{"formula": "In2Te", "sg": "R-3m", "xc": "SOGGA", "average volume per atom [Å^3/atom]": 28.7}
{"formula": "Ca2CuZn3", "sg": "R-3m", "xc": "PBEsol", "elastic tensor component C33 [GPa]": 102.6, "elastic tensor component C44 [GPa]": 28.74, "intraband plasma frequency ωp (isotropic average) [eV]": 5.722, "ħω_p,ab [eV]": 5.941, "free-carrier plasma energy in the c direction [eV]": 5.256, "(ρλ)_avg over directions [10⁻¹⁶ Ω m²]": 10.83}